Calculated properties

Q: What does DFT (r2SCAN) give for a LaYO₃(10-10) slab (R32) (6.9 Å thin film)?
A: The ⟨d_NN⟩ is 2.201 Å, the separation of the film's two opposite outermost atomic planes is 6.030 Å and the shortest interatomic contact is 2.089 Å.

Q: What does DFT (r2SCAN) give for a Ru₂CuAl₆(100) slab (C2/m) (16.7 Å thin film)?
A: The ⟨d_NN⟩ is 2.565 Å, the separation of the film's two opposite outermost atomic planes is 15.42 Å and the shortest interatomic contact is 2.481 Å.

Q: What does PBE+D3(BJ) give for a two-dimensional crystal of Mo₂SSe₃ (P2/m) (1L)?
A: The ⟨d_NN⟩ is 2.465 Å, the z_max − z_min of the atomic positions is 3.402 Å, the a is 3.247 Å and the unit-cell edge length b is 5.620 Å.

Q: What does DFT (PBEsol) give for a L12 Fe₃Pt(111) slab (Pm-3m) (10.6 Å thin film)?
A: The ⟨d_NN⟩ is 2.576 Å, the separation of the film's two opposite outermost atomic planes is 8.504 Å and the shortest interatomic contact is 2.548 Å.

Q: What does DFT (PBEsol) give for a Fe₂CoAl(110) slab (P4/mmm) (7.7 Å thin film)?
A: The ⟨d_NN⟩ is 2.391 Å, the separation of the film's two opposite outermost atomic planes is 6.093 Å and the shortest interatomic contact is 2.343 Å.

Q: What does DFT (PBEsol) give for a sheet of HfZr3Sn4Se16?
A: The ⟨d_NN⟩ is 2.679 Å, the z_max − z_min of the atomic positions is 3.196 Å, the a is 13.36 Å, the unit-cell edge length b is 14.84 Å, the average nearest-neighbor distance around Hf (CN = 6) is 2.665 Å and the average nearest-neighbor distance around Zr (CN = 6) is 2.688 Å.

Q: What does DFT (PBE) give for a Re₂SiGe(100) slab (P2₁) (9.7 Å thin film)?
A: The ⟨d_NN⟩ is 2.480 Å, the separation of the film's two opposite outermost atomic planes is 8.702 Å and the shortest interatomic contact is 2.441 Å.

Task: estimate the DFT (PBE) result for the (11-20) surface of Al2GaP2As (P3m1) (3.9 Å film).
Answer: ⟨d_NN⟩ 2.329 Å, separation of the film's two opposite outermost atomic planes 2.636 Å and shortest interatomic contact 2.301 Å

Task: estimate the DFT (PBE) result for a Co₃NiB₂(110) slab (Fmm2) (3.6 Å thin film).
Answer: ⟨d_NN⟩ 1.957 Å, separation of the film's two opposite outermost atomic planes 2.446 Å and shortest interatomic contact 1.834 Å

Task: estimate the rev-vdW-DF2 result for a sheet of alpha-GeSe (Pnma) (2 layers).
Answer: ⟨d_NN⟩ 2.554 Å, z_max − z_min of the atomic positions 8.122 Å and average interlayer distance d 5.547 Å

Task: estimate the DFT (PBE) result for the (100) surface of SrSnN2 (P4/nmm) (4.0 Å film).
Answer: ⟨d_NN⟩ 2.152 Å, separation of the film's two opposite outermost atomic planes 2.158 Å and shortest interatomic contact 2.020 Å

Task: estimate the DFT (r2SCAN) result for a γ-TiAl(101) slab (4.6 Å thin film).
Answer: ⟨d_NN⟩ 2.760 Å, separation of the film's two opposite outermost atomic planes 2.366 Å and shortest interatomic contact 2.706 Å

Task: estimate the DFT (PBEsol) result for the (11-20) surface of Sc2O3 (R3m) (8.5 Å film).
Answer: ⟨d_NN⟩ 1.984 Å, separation of the film's two opposite outermost atomic planes 7.372 Å and shortest interatomic contact 1.927 Å

Task: estimate the DFT-LDA result for a Cu₂SnS₃(010) slab (Cc) (16.9 Å thin film).
Answer: ⟨d_NN⟩ 2.255 Å, separation of the film's two opposite outermost atomic planes 15.37 Å and shortest interatomic contact 2.165 Å

Task: estimate the DFT (r2SCAN) result for a rutile MoO₂(001) slab (P4₂/mnm) (5.4 Å thin film).
Answer: ⟨d_NN⟩ 1.896 Å, separation of the film's two opposite outermost atomic planes 4.077 Å and shortest interatomic contact 1.877 Å

Task: estimate the DFT (PBEsol) result for a Nb₃Mo₄(110) slab (C2/m) (4.4 Å thin film).
Answer: ⟨d_NN⟩ 2.504 Å, separation of the film's two opposite outermost atomic planes 3.186 Å and shortest interatomic contact 2.395 Å

Q: What does DFT (PBE) give for a Ga₂SiTe(11-20) slab (P3m1) (4.1 Å thin film)?
A: The ⟨d_NN⟩ is 2.469 Å, the separation of the film's two opposite outermost atomic planes is 2.881 Å and the shortest interatomic contact is 2.401 Å.

Q: What does DFT (PBEsol) give for a Mn₃Sn(0001) slab (P6₃/mmc) (6.4 Å thin film)?
A: The ⟨d_NN⟩ is 2.531 Å, the separation of the film's two opposite outermost atomic planes is 4.735 Å and the shortest interatomic contact is 2.475 Å.

Q: What does DFT (PBE) give for a SrFe₂As₂(101) slab (I4/mmm) (3.8 Å thin film) (remark: doubtful)?
A: The ⟨d_NN⟩ is 2.482 Å, the separation of the film's two opposite outermost atomic planes is 3.420 Å and the shortest interatomic contact is 2.275 Å.

Q: What does DFT-LDA give for the (11-20) surface of PbCdTe2 (R-3m) (4.4 Å film)?
A: The ⟨d_NN⟩ is 2.803 Å, the separation of the film's two opposite outermost atomic planes is 2.400 Å and the shortest interatomic contact is 2.754 Å.

Task: estimate the PBE+D3(BJ) result for a two-dimensional crystal of PbMnCl₂I₂ (P2/m) (layer count 2).
Answer: ⟨d_NN⟩ 2.748 Å, z_max − z_min of the atomic positions 10.33 Å and average interlayer distance d 6.446 Å

Task: estimate the DFT (PBE) result for an In₂AlAs₃(010) slab (Cc) (12.8 Å thin film).
Answer: ⟨d_NN⟩ 2.536 Å, separation of the film's two opposite outermost atomic planes 11.34 Å and shortest interatomic contact 2.444 Å

Task: estimate the DFT (PBEsol) result for a VCoSi(100) slab (Pnma) (5.9 Å thin film).
Answer: ⟨d_NN⟩ 2.290 Å, separation of the film's two opposite outermost atomic planes 5.668 Å and shortest interatomic contact 2.217 Å

Task: estimate the DFT (PBE) result for a (100) film of VO2 (about 9 Å thick, with Se for the outermost O).
Answer: ⟨d_NN⟩ 1.944 Å, z_max − z_min of the atomic positions 10.34 Å and nearest-neighbor distance between a substituted site and the rest of the film 2.440 Å